formula & case & method & shortest defect bond length d_H-Al from a single-k-point calculation in the 64-site supercell [angstrom] \\
\hline
B3 aluminum arsenide & defect pair of a vacancy on the As sublattice and interstitial H (V_As–H_i), Cs geometry, charge q = -1 & RPBE at r²SCAN's lattice & 1.643 \\